a free-standing (100) film of 5 cation layers cut from polar orthorhombic (Pca21) HfO2, polar axis c, bare / r²SCAN+rVV10 (remark: not checked against measurements) / interlayer spacing between cation layers 1 and 2 (numbered from the surface, averaged over both faces): 2.651 angstrom / interlayer spacing between cation layers 2 and 3 (numbered from the surface, averaged over both faces): 2.642 angstrom